DFT results

Crystal & Space group & Method & Remark & Result \\
\hline
Ti$_{6}$GaAs$_{2}$ & No. 189 & DFT-r2SCAN & - & formation enthalpy -0.79 eV per atom \\
ScPtZn & I4mm & DFT-r2SCAN & - & formation enthalpy -0.92 eV per atom \\
V$_{3}$SnN & No. 221 & HSE12s & - & electronic DOS in a window of about ±0.2 eV centered on the Fermi energy 0.747 states/eV per atom; isotropic shear modulus μ (Hill approximation) 81.29 GPa; VRH Young's modulus 217.7 GPa; elastic constant C$_{11}$ 368.7 GPa; elastic constant C$_{12}$ 154.0 GPa; elastic constant C$_{44}$ 67.41 GPa \\
Sc2TiInO & P4/mmm & PBEsol+DMFT & - & theoretical band gap 0.00 eV \\
In$_{2}$AlAs$_{2}$N & No. 44 & DFT (LDA) & - & formation enthalpy -0.30 eV per atom \\
BaMg$_{3}$Te$_{4}$ & No. 221 & DFT-r2SCAN & doubtful: the cell and its end members may not have kept one structure & mixing enthalpy with respect to Fm$\bar{3}$m BaTe and Fm$\bar{3}$m MgTe 245.6 meV per atom \\
MgYAlPb2 & P3m1 & HISS & - & electronic DOS in a window of about ±0.2 eV centered on the Fermi energy 0.109 states/eV per atom \\
GePbCSn & No. 115 & MACE-MPA-0 (machine-learned potential) & - & formation enthalpy 0.69 eV per atom \\
LaTi$_{2}$InC & No. 123 & PET-OMat-S (machine-learned potential) & - & isotropic shear modulus μ (Hill approximation) 51.08 GPa; VRH Young's modulus 130.1 GPa; elastic constant C$_{11}$ 189.6 GPa; elastic constant C$_{12}$ 96.41 GPa; elastic constant C$_{13}$ 26.97 GPa; elastic constant C$_{33}$ 188.3 GPa \\
CaGeF4 & Amm2 & DFT-PBEsol & - & lattice constant a 5.403 angstrom; lattice constant b 5.484 angstrom; cell parameter along the c axis 5.595 angstrom; mass per unit volume 3.781 g/cc; mean NN distance 2.172 angstrom \\
MgWF$_{6}$ & No. 225 & DFT (LDA) & - & atomic volume 14.6 Å³/atom \\
Ta$_{2}$Zr$_{3}$VN$_{6}$ & No. 187 & HISS & - & theoretical band gap 0.00 eV \\